First-principles data

| formula | space group | system | theory | result | expt. |
|---|---|---|---|---|---|
| Sc4SiS2 | R-3m, rhombohedral | - | r²SCAN | maximum atomic magnetic moment μ_max 0.34 μB; magnetization 0.12 T; abs(P(EF)) 0.00 %; E(lowest non-FM order) − E(FM) 6 meV per magnetic atom | - |
| Ni3PtSi4 | P21/m | - | r²SCAN | average volume per atom 13 Å^3/atom | - |
| ThHfN2 | I41/amd | - | r²SCAN | average volume per atom 14 Å^3/atom | - |
| ordered Mg0.5Zn0.5S | P-4m2, tetragonal | - | a thermal average over PBEsol's bands (fitted to HSE06's) | m*_cond (electrons, HSE06 bands) 0.245 m_e | - |
| CuBS2 | I-42d, tetragonal | - | HSE | enthalpy of formation -0.5 eV/atom | - |
| alpha-PbO2-type SnO2 | - | - | r²SCAN+rVV10 | G 91.4 GPa; elastic modulus 239 GPa | SnO2 (P42/mnm): Young's modulus = 230 GPa (typical, dense ceramic); SnO2 (cassiterite (rutile structure), P42/mnm): shear modulus = 101.8 GPa (298 K, isotropic average) |
| SrMg2Ga2N4 | P4/m, tetragonal | - | HSE | computed bandgap 2.9 eV | - |
| Sc2NS | R-3m, rhombohedral | - | r²SCAN | magnetic moment 0.0 Bohr magnetons per atom | - |
| TiSnO4 | P-42_1m, tetragonal | - | HSE | computed smallest direct gap 3.49 eV; bandgap calculated with spin–orbit coupling (SOC) 3.49 eV | - |
| Ti3SnO8 | P2, monoclinic | - | Boltzmann equation in r²SCAN | Wigner coherence term as a fraction of the total lattice thermal conductivity at room temperature (r2SCAN, Boltzmann transport) 8.00 %; lattice thermal conductivity anisotropy ratio κ_max/κ_min at room temperature (BTE, r2SCAN) 1.69; minimum over directions of the r2SCAN lattice thermal conductivity (LTC) at room temperature 5.64 W/m-K; average frequency-normalised phonon linewidth at room temperature (Boltzmann transport, r2SCAN) 2.20 %; Tr(κL)/3 at room temperature from DFT (r2SCAN) and the Boltzmann transport equation 7.77 W/m-K | - |
| Zr2CdTl | P4/mmm | - | r²SCAN | G 44 GPa; elastic modulus 115 GPa | - |
| Pb2P2Se6 | P2_1/c, monoclinic | temperature: 900, bands: hse06, carriers: electrons, doping: 19 | phonons at Γ and the response to a field (r²SCAN+rVV10) | static relative permittivity supplied to AMSET 39.9; ħω_po 13 meV | - |
| Cu2MnSe4 | P-3m1, trigonal | - | GGA-PBEsol | smallest principal value of the phonon-limited resistivity tensor at room temperature 40.30 uOhm cm; mean current spin polarization ⟨P⟩ (e-ph scattering only) -56 %; abs(mean current spin polarization), e–ph scattering only 56 %; max. current spin polarization P_max over all directions (e–ph scattering only) 69 % | - |
| Fe3Al8 | C2/c, monoclinic | (201) facet | r²SCAN+rVV10 | workfunction 4.5 eV | - |
| ordered MgSiAs1.5P0.5 | C2, monoclinic | - | r²SCAN | bulk modulus 69 GPa | - |
| rock-salt ScP | Fm-3m | - | r²SCAN with the coupling to phonons | Sommerfeld coefficient γ (r2SCAN, SOC-corrected where applicable) 0.53 mJ/(mol K²) | - |
| Sr5Cr5O14 | R-3m | (11-20) surface | r²SCAN | surface energy γ 1.2 J/m² | - |
| Sr3P2O2S6 | C2/m, monoclinic | - | HSE | average volume per atom 22 Å^3/atom | - |
| Cd2ZnO3 | Imm2, orthorhombic | - | r²SCAN | maximum directional lattice thermal conductivity at room temperature from the Boltzmann transport equation with r2SCAN 12.30 W/m-K | - |
| diamond-cubic Ge | - | - | r²SCAN+rVV10 | computed smallest direct gap 0.47 eV | - |
| Hg2W3O8 | P6_3mc, hexagonal | - | r²SCAN+U | magnetic moment 0.0 Bohr magnetons per atom | - |
| InSbSe4 | P2/m, monoclinic | - | optB86b-vdW | magnetic moment 0.0 Bohr magnetons per atom | - |
| In4SbS8 | F-43m, cubic | (111) facet | r²SCAN+rVV10 | surface energy γ 0.4 J/m² | - |
| Ti3GeO8 | Cmmm, orthorhombic | - | r²SCAN+U+rVV10 | mass per unit volume 4.71 g/cm³; decomposition energy ΔEd (compound minus competing phases) 23 meV atom⁻¹ | - |